DFT results

* tetragonal NbGeAs (space group P4/nmm): DFT-LDA density of states within about 0.2 eV of the Fermi level 0.317 states/eV per atom
* ordered Sn₀.₅Ge₀.₅Se, neutral missing Ge atom (site 1 of 2) in a sheet, 32-atom cell: HSE06 hybrid DFT (remark: doubtful) net spin moment of the cell 2 μB
* monoclinic BaCaAuO₂Cl (space group P2/m): HSE06 hybrid DFT mean distance from Ba to its 3 nearest neighbours 2.557 Å, mean distance from Ca to its 3 nearest neighbours 2.271 Å
* Al4CO4 (space group Cmc21), (110) surface, 9.6 Å film: WC calculated smallest direct gap 0.247 eV
* Na2MoF6 (space group P-31m): DFT (PBEsol) density of states within about 0.4 eV of the Fermi level 0.463 states/eV per atom, spin polarisation near the Fermi level 100 %, largest spin moment on one atom 1.658 μB
* TiNb₂Ga₂, slab model of the (100) surface, about 14 Å thick (on the ordered crystal's own axes): r2SCAN meta-GGA (remark: doubtful: the cells may be in different spin or electronic states, so their differences needn't come from the stated change) work function 3.90 eV
* tetragonal InSn₂Te₄ (110) surface (space group I4̄2d), 7.4 Å film: r2SCAN meta-GGA density of states within about 0.2 eV of the Fermi level 0.418 states/eV per atom
* orthorhombic TaNb₃W₅ (space group Imm2): PET-OMat-S (machine-learned potential) energy of formation -0.04 eV/atom
* cubic YZrZn₂ (space group Fm3̄m), La dopant on an Y site, 1 in 8: vdW-DF3-opt1 (remark: doubtful: it includes the strain energy of another functional's geometry) substitution energy 0.56 eV
* Nb3VGa2C2 (space group P3m1): DFT (PBEsol) density of states within about 0.2 eV of the Fermi level 0.476 states/eV per atom, shear modulus (Hill average) 117.3 GPa, Young's modulus (Hill average) 291.8 GPa, elastic constant C11 335.1 GPa, elastic constant C12 95.94 GPa, elastic constant C13 138.9 GPa
* tetragonal Bi₂O₂Te (space group I4/mmm), Sb dopant on a Bi site, 10% Sb: HSE06 hybrid DFT lattice constant a 3.957 Å, lattice constant c 12.82 Å, mean distance from the doped site to its 4 nearest neighbours 2.128 Å, change in volume per atom -0.067 %
* tetragonal Ir₄Al (110) surface (space group I4/m), 8.5 Å film: HSE06 hybrid DFT work function 5.09 eV
* cubic ZrTi₃Ni₄Ge₄ (space group P4̄3m): PBE0 calculated band gap 1.49 eV
* triclinic GaAl₂N₂P (space group P1), Sc dopant on an Al site (site 3 of 4), 1 in 8: HSE06 hybrid DFT calculated widest gap near the Fermi level 1.068 eV, calculated gap between filled and empty levels 1.068 eV
* cubic V₃Al (space group Pm3̄n), Be dopant on an Al site, 1 in 8: HSE06 hybrid DFT density of states within about 0.4 eV of the Fermi level 1.044 states/eV per atom
* triclinic CaCuF₅ (space group P1̄), Eu dopant on a Ca site, 1 in 4: DFT (PBEsol) (remark: not the ground state; doubtful: the cells may be in different spin or electronic states, so their differences needn't come from the stated change) net spin moment of the cell 12.24 μB
* trigonal InAlBP₃ (112̄0) surface (space group P3m1), 3.7 Å film: r2SCAN meta-GGA surface energy 0.39 J/m2
* monoclinic ordered Sn₀.₅Ge₀.₅ (space group Cm), Bi dopant on a Ge site (next to 2 Ge and 2 Sn), 1 in 18: HSE06 hybrid DFT substitution energy 0.57 eV
* orthorhombic CaCoGa₄ (space group Cmcm): TASK density of states within about 0.4 eV of the Fermi level 0.453 states/eV per atom
* Sr3Zn3Al (space group P-1), neutral Zn-on-Sr antisite (7-fold site), 28-atom cell: rev-vdW-DF2 density of states within about 0.4 eV of the Fermi level 0.672 states/eV per atom
* Ta2Nb3C2N3 (space group P3m1), neutral C interstitial, 40-atom cell: DFT-LDA density of states within about 0.4 eV of the Fermi level 0.304 states/eV per atom
* Chevrel-phase Mo₃Se₄, I dopant on a Se site (3-fold site), 1 in 16: WC calculated widest gap near the Fermi level 1.207 eV, calculated gap between filled and empty levels 0.000 eV; vs experiment: undoped Mo3Se4 (Chevrel phase, R-3): band gap = 0 eV (a metal, no gap)
* tetragonal Ta₄AlSi (space group P4/mcc), W dopant on a Ta site, 1 in 16: DFT (PBEsol) density of states within about 0.4 eV of the Fermi level 0.607 states/eV per atom
* NbV₂Ga₂, slab model of the (001) surface, about 10 Å thick ({110} on the underlying tetragonal axes): DFT-LDA work function 3.42 eV